{"compound": "MgAl", "space_group": "C2/m", "method": "MS0", "N(E) within ~0.2 eV of EF [states/eV per atom]": 0.386}
{"compound": "CaWMnP2", "space_group": "I-4m2", "system": "+1% [100] uniaxial strain", "method": "MVS", "N(E) within ~0.2 eV of EF [states/eV per atom]": 0.465, "spin polarization ratio near the Fermi energy [%]": -16.02, "maximum site-projected spin moment [μB]": 3.129}
{"compound": "Mn2CoPd3", "space_group": "Cmmm", "method": "r2SCAN", "N(E) within ~0.2 eV of EF [states/eV per atom]": 0.640, "spin polarization ratio near the Fermi energy [%]": -59.04, "maximum site-projected spin moment [μB]": 4.037}
{"compound": "Ti4TaAl5", "space_group": "P4/mmm", "method": "HSE06", "N(E) within ~0.2 eV of EF [states/eV per atom]": 0.449}
{"compound": "LiScTaCoCu2Al3", "space_group": "Pm", "system": "(001) in-plane biaxial strain of -1.6%", "method": "r2SCAN", "N(E) within ~0.2 eV of EF [states/eV per atom]": 0.642, "strain-induced change in total energy [meV per atom]": 3.848, "average in-plane normal stress (+ tensile, − compressive) [GPa]": -2.622}
{"compound": "Al2CoSn", "space_group": "P6_3/mmc", "method": "MS-PBEl", "N(E) within ~0.2 eV of EF [states/eV per atom]": 0.508}
{"compound": "Hg5Sn3", "space_group": "P4/mmm", "method": "MS2", "remark": "doubtful", "N(E) within ~0.2 eV of EF [states/eV per atom]": 0.414}
{"compound": "V3S5Se", "space_group": "P3m1", "method": "optB86b-vdW+SOC", "N(E) within ~0.2 eV of EF [states/eV per atom]": 0.551, "maximum site-projected spin moment [μB]": 0.744, "largest magnitude of the atomic orbital moment μL [μB]": 0.011}